Calculated properties

formula	space group	functional	result
Ca$_3$Cu$_6$Zn$_2$ intermetallic	Im-3m, no. 229	r²SCAN	number of electrons outside the atoms per formula unit 0.27
CuGaCOCl$_4$	P-1, no. 2	r2SCAN+rVV10	nearest-neighbour C–O distance 1.13 Å; nearest-neighbour Cu–C distance 1.80 Å; nearest-neighbour Ga–Cl distance 2.14 Å
Sc5Rh4Si6	Immm	r²SCAN	volume-normalized absorption cross section of a small nanosphere in water (400–700 nm) 13 μm²/μm³; volume-normalized absorption cross section of a small nanosphere in water (700–1350 nm) 6.5 μm²/μm³
CaSn$_3$ intermetallic	P4mm, no. 99	r²SCAN	DOS(E$_F$) 0.22 per eV per atom
BaMo2H8	Cm	r²SCAN	ΔH$_f$ -0.15 eV atom⁻¹
InUF6	Fm-3m	r2SCAN+U	volume 27.6 Å^3/atom
CaIrF6·2H2O	P21/c	r2SCAN shifted to the HSE06 gap	refractive index n (λ → ∞) 1.57; high-frequency dielectric constant 2.48; optical constant n at 589 nm 1.61; birefringence in the long-wavelength limit 0.033; refractive-index anisotropy at 589 nm 0.033; direct-transition absorption onset at α = 1 × 10⁴ cm⁻¹ 2.27 eV
Sc$_5$Sn$_2$Bi intermetallic	I4/mcm, no. 140	r²SCAN	magnetic moment per atom 0.28 Bohr magnetons per atom
AgCrTiS4	P2/m	r²SCAN	conduction-band effective mass 0.51 m₀
NiAs-type MoN	P6$_3$/mmc, no. 194	r²SCAN	ħω_p (intraband, unscreened) 8.22 eV; minimum Drude plasma frequency over polarization directions 6.64 eV; energy of the lowest plasmon mode 13.07 eV; Q$_{LSP}$ (−ε′/ε″) at 633 nm 0.18; solar energy absorption of an opaque layer 30 %; VLT (10 nm film) 29 %
magnesium copper phosphide Mg$_2$Cu$_3$P	P6$_3$/mmc, no. 194	r²SCAN	average Bader volume of Mg 5.9 Å^3; average Bader volume of Cu 16.7 Å^3; average Bader volume of P 21.2 Å^3
radium lead fluoride Ra$_4$PbF$_{10}$	R-3m, no. 166	HSE06	theoretical band gap 6.16 eV